According to r2SCAN+rVV10, Cs4 Np3 Se8 Th1 (space group R-3m) has a Th 6d partial density of states at the Fermi level per eV per Th atom of 0.90, a Th 5f partial density of states at the Fermi level per eV per Th atom of 0.23, a Np 6d partial density of states at the Fermi level per eV per Np atom of 0.62, a Np 5f partial density of states at the Fermi level per eV per Np atom of 0.39 and a Se 4p partial density of states at the Fermi level per eV per Se atom of 0.044.
According to r²SCAN, Fe2TaIn (space group Fm-3m) has a Fe 3d partial density of states at the Fermi level per eV per Fe atom of 0.52, a Ta 5d partial density of states at the Fermi level per eV per Ta atom of 0.18, an In 5s partial density of states at the Fermi level per eV per In atom of 0.010 and an In 5p partial density of states at the Fermi level per eV per In atom of 0.11.
At the r²SCAN level, Fe1 Nb1 Rh14 (space group P4/mmm) shows a Nb 4d partial density of states at the Fermi level per eV per Nb atom of 0.43, a Fe 3d partial density of states at the Fermi level per eV per Fe atom of 0.52 and a Rh 4d partial density of states at the Fermi level per eV per Rh atom of 1.10.
At the r²SCAN level, In1 La1 Pd1 Zn2 (space group Imm2) shows a La 5d partial density of states at the Fermi level per eV per La atom of 1.05, a La 4f partial density of states at the Fermi level per eV per La atom of 0.12, a Pd 4d partial density of states at the Fermi level per eV per Pd atom of 0.25, a Zn 3d partial density of states at the Fermi level per eV per Zn atom of 0.012, an In 5s partial density of states at the Fermi level per eV per In atom of 0.057 and an In 5p partial density of states at the Fermi level per eV per In atom of 0.85.
According to r²SCAN, Ge4 Sc2 Ti3 (space group P21/c) has a Sc 3d partial density of states at the Fermi level per eV per Sc atom of 0.73, a Ti 3d partial density of states at the Fermi level per eV per Ti atom of 1.18, a Ge 4s partial density of states at the Fermi level per eV per Ge atom of 0.007 and a Ge 4p partial density of states at the Fermi level per eV per Ge atom of 0.10.
At the r²SCAN level, Sc3Pd2In3 (space group P-62m) shows a Sc 3d partial density of states at the Fermi level per eV per Sc atom of 0.82, a Pd 4d partial density of states at the Fermi level per eV per Pd atom of 0.10, an In 5s partial density of states at the Fermi level per eV per In atom of 0.036 and an In 5p partial density of states at the Fermi level per eV per In atom of 0.38.
According to r²SCAN, Pt2 Rh1 Ru1 (space group Cm) has a Ru 4d partial density of states at the Fermi level per eV per Ru atom of 1.25, a Rh 4d partial density of states at the Fermi level per eV per Rh atom of 1.13 and a Pt 5d partial density of states at the Fermi level per eV per Pt atom of 0.78.
According to r²SCAN, rhodium orthovanadate (space group Cmmm) has a Rh 4d partial density of states at the Fermi level per eV per Rh atom of 0.68, a V 3d partial density of states at the Fermi level per eV per V atom of 0.88 and an O 2p partial density of states at the Fermi level per eV per O atom of 0.19.
According to r²SCAN, Ca2 Y1 Zn9 (space group R-3m) has a Ca 3d partial density of states at the Fermi level per eV per Ca atom of 0.60, an Y 4d partial density of states at the Fermi level per eV per Y atom of 0.99 and a Zn 3d partial density of states at the Fermi level per eV per Zn atom of 0.008.
According to r²SCAN, Co2 La1 N1 Sb1 (space group Cmcm) has a La 5d partial density of states at the Fermi level per eV per La atom of 0.21, a La 4f partial density of states at the Fermi level per eV per La atom of 0.10, a Co 3d partial density of states at the Fermi level per eV per Co atom of 0.87, a Sb 5s partial density of states at the Fermi level per eV per Sb atom of 0.025, a Sb 5p partial density of states at the Fermi level per eV per Sb atom of 0.22 and a N 2p partial density of states at the Fermi level per eV per N atom of 0.20.
According to r²SCAN, NaPtIn5 (space group P4/mmm) has a Pt 5d partial density of states at the Fermi level per eV per Pt atom of 0.23, an In 5s partial density of states at the Fermi level per eV per In atom of 0.10 and an In 5p partial density of states at the Fermi level per eV per In atom of 0.33.
According to r²SCAN, Al8 Fe9 Hf2 (space group R-3m) has a Hf 5d partial density of states at the Fermi level per eV per Hf atom of 0.32, a Fe 3d partial density of states at the Fermi level per eV per Fe atom of 0.47 and an Al 3p partial density of states at the Fermi level per eV per Al atom of 0.18.
At the r²SCAN level, In3 Mg1 Rh3 (space group R-3m) shows a Rh 4d partial density of states at the Fermi level per eV per Rh atom of 0.50, an In 5s partial density of states at the Fermi level per eV per In atom of 0.035 and an In 5p partial density of states at the Fermi level per eV per In atom of 0.31.
According to r²SCAN, In1 Pt4 Ti3 (space group Pmma) has a Ti 3d partial density of states at the Fermi level per eV per Ti atom of 1.03, a Pt 5d partial density of states at the Fermi level per eV per Pt atom of 0.26, an In 5s partial density of states at the Fermi level per eV per In atom of 0.022 and an In 5p partial density of states at the Fermi level per eV per In atom of 0.21.
At the r²SCAN level, Al2 Au8 Mg1 (space group C2/m) shows an Au 5d partial density of states at the Fermi level per eV per Au atom of 0.060 and an Al 3p partial density of states at the Fermi level per eV per Al atom of 0.30.
According to r²SCAN, TiP (space group P63/mmc) has a Ti 3d partial density of states at the Fermi level per eV per Ti atom of 0.70 and a P 3p partial density of states at the Fermi level per eV per P atom of 0.035.
According to r²SCAN, Ir1 Ni1 Rh1 (space group I4mm) has a Ni 3d partial density of states at the Fermi level per eV per Ni atom of 1.16, a Rh 4d partial density of states at the Fermi level per eV per Rh atom of 1.03 and an Ir 5d partial density of states at the Fermi level per eV per Ir atom of 1.22.
At the r²SCAN level, Al1 Ru2 Sc1 (space group P4/mmm) shows a Sc 3d partial density of states at the Fermi level per eV per Sc atom of 0.23, a Ru 4d partial density of states at the Fermi level per eV per Ru atom of 1.35 and an Al 3p partial density of states at the Fermi level per eV per Al atom of 0.25.
According to r²SCAN, Ag10 In1 Mg6 (space group P-31m) has an Ag 4d partial density of states at the Fermi level per eV per Ag atom of 0.035, an In 5s partial density of states at the Fermi level per eV per In atom of 0.071 and an In 5p partial density of states at the Fermi level per eV per In atom of 0.80.
At the r2SCAN+U level, Cu3 O6 Pt1 (space group P1) shows a Cu 3d partial density of states at the Fermi level per eV per Cu atom of 0.11, a Pt 5d partial density of states at the Fermi level per eV per Pt atom of 0.25 and an O 2p partial density of states at the Fermi level per eV per O atom of 0.14.
At the r²SCAN level, Co1 Zn3 (space group P63/mmc) shows a Co 3d partial density of states at the Fermi level per eV per Co atom of 0.85 and a Zn 3d partial density of states at the Fermi level per eV per Zn atom of 0.009.
According to r²SCAN, Pt2 Sn3 Sr3 (space group C2/m) has a Sr 4d partial density of states at the Fermi level per eV per Sr atom of 0.32, a Pt 5d partial density of states at the Fermi level per eV per Pt atom of 0.27, a Sn 5s partial density of states at the Fermi level per eV per Sn atom of 0.046 and a Sn 5p partial density of states at the Fermi level per eV per Sn atom of 0.63.
According to r²SCAN, Ag2 Ba3 Sn9 (space group Immm) has a Ba 5d partial density of states at the Fermi level per eV per Ba atom of 0.18, an Ag 4d partial density of states at the Fermi level per eV per Ag atom of 0.041, a Sn 5s partial density of states at the Fermi level per eV per Sn atom of 0.038 and a Sn 5p partial density of states at the Fermi level per eV per Sn atom of 0.24.
At the r²SCAN level, LaZrIr2Zn (space group I-4m2) shows a La 5d partial density of states at the Fermi level per eV per La atom of 0.58, a La 4f partial density of states at the Fermi level per eV per La atom of 0.068, a Zr 4d partial density of states at the Fermi level per eV per Zr atom of 0.72, an Ir 5d partial density of states at the Fermi level per eV per Ir atom of 0.24 and a Zn 3d partial density of states at the Fermi level per eV per Zn atom of 0.010.